SCAN gives CsSnCl2Br perovskite in P4/mmm, No. 123 (biaxially strained by +3% in the (001) plane) an energy relative to the unstrained structure of 11.33 meV/atom and a half-trace of the in-plane stress tensor (compression negative) of 1.645 GPa.
MACE-MPA-0 (machine-learned potential) gives H3Cu2O3Cl in R-3m, No. 166 (biaxially strained by +1.6% in the (10-10) plane) an energy relative to the unstrained structure of 1.140 meV/atom and a half-trace of the in-plane stress tensor (compression negative) of 1.075 GPa.
DFT (PBE) predicts that TaNbAsP in Pc (+1.6% biaxial strain in the (010) plane, other dimensions held) has an energy relative to the unstrained structure of 11.21 meV/atom and a half-trace of the in-plane stress tensor (compression negative) of 6.628 GPa.
MACE-MPA-0 (machine-learned potential) predicts that KFe2BiAs in I4mm, No. 107 ((100)-plane biaxial strain: +2.25%, cell clamped out of plane) has an energy relative to the unstrained structure of 4.207 meV/atom and a half-trace of the in-plane stress tensor (compression negative) of 1.310 GPa.
SevenNet-l3i5 (machine-learned potential) predicts that FeCo3 in Pmm2 (-3% biaxial strain in the (010) plane) has an energy relative to the unstrained structure of 14.37 meV/atom and a half-trace of the in-plane stress tensor (compression negative) of -7.223 GPa.
PET-OMat-S+D3(BJ) (machine-learned potential) predicts that Ga2SeS in P-6m2, No. 187 (biaxially strained by -1% in the (0001) plane) has an energy relative to the unstrained structure of 1.915 meV/atom and a half-trace of the in-plane stress tensor (compression negative) of -1.355 GPa.
PET-MAD-S 1.6+D3(BJ) (machine-learned potential) predicts that Mo4S3Se3Te2 in Pm (-1% biaxial strain in the (001) plane) has an energy relative to the unstrained structure of 2.310 meV/atom and a half-trace of the in-plane stress tensor (compression negative) of -1.839 GPa.
SevenNet-0 (machine-learned potential) gives Ir3Co5 in Fmm2, No. 42 (biaxially strained by -3.6% in the (100) plane) an energy relative to the unstrained structure of 28.10 meV/atom and a half-trace of the in-plane stress tensor (compression negative) of -9.822 GPa.
PET-MAD-S 1.6 (machine-learned potential) predicts that Ti2TaHfSi4 in Pmmm (+1% biaxial strain in the (001) plane) has an energy relative to the unstrained structure of 1.764 meV/atom and a half-trace of the in-plane stress tensor (compression negative) of 1.819 GPa.
MACE-MPA-0 (machine-learned potential) predicts that Nb2AsP in Cc, No. 9 (biaxially strained by +0.8% in the (001) plane) has an energy relative to the unstrained structure of 2.366 meV/atom and a half-trace of the in-plane stress tensor (compression negative) of 2.824 GPa.
GFN1-xTB (tight binding) predicts that GeSi2N4 in Cc, No. 9 (under uniaxial strain of +0.8% in the [100] direction) has an energy relative to the unstrained structure of 0.365 meV/atom and a σ_uniaxial (tensile > 0) of 1.343 GPa.
MACE-MPA-0 (machine-learned potential) predicts that M'-YTaO4 ((001)-plane biaxial strain: -2.25%, cell clamped out of plane) has an energy relative to the unstrained structure of 12.50 meV/atom and a half-trace of the in-plane stress tensor (compression negative) of -7.543 GPa.